Simulation summary

With DFT-PBEsol, we obtain for the WCr3Al2C2(11-20) surface (No. 156) (4.3 Å film) a density of states within about 0.2 eV of the Fermi level of 0.664 states/eV per atom, a spin polarisation near the Fermi level of 12.95 % and a largest spin moment on one atom of 1.310 μB.
Calculations on the (10-10) surface of UAu2 (P6/mmm) (16.6 Å film) with DFT-PBEsol (remark: not the ground state) yield a density of states within about 0.2 eV of the Fermi level of 1.778 states/eV per atom, a spin polarisation near the Fermi level of 76.78 % and a largest spin moment on one atom of 2.461 μB.
With DFT-PBEsol, we obtain for Y3Sb2Te (No. 164) a density of states within about 0.2 eV of the Fermi level of 0.306 states/eV per atom, a shear modulus (Hill average) of 38.20 GPa, a Young's modulus (Hill average) of 95.94 GPa, an elastic constant C11 of 114.4 GPa, an elastic constant C12 of 33.46 GPa and an elastic constant C13 of 49.44 GPa.
With DFT-HSE06, we obtain for the IrRhGe4(100) surface (No. 141) (8.3 Å film) a density of states within about 0.2 eV of the Fermi level of 0.341 states/eV per atom.
Calculations on the B19′ TiPd(010) surface (13.6 Å film) with DFT-HSE06 yield a density of states within about 0.2 eV of the Fermi level of 0.770 states/eV per atom.
With mBEEF, we obtain for the MoNiB2(110) surface (No. 11) (11.6 Å film) a density of states within about 0.2 eV of the Fermi level of 0.412 states/eV per atom.
With DFT-PBEsol, we obtain for the Pt3Al(311) surface (No. 221) (3.5 Å film) (remark: doubtful) a density of states within about 0.2 eV of the Fermi level of 1.067 states/eV per atom.
With DFT-PBEsol, we obtain for the YPd5Al2(100) surface (No. 139) (10.2 Å film) a density of states within about 0.2 eV of the Fermi level of 0.411 states/eV per atom.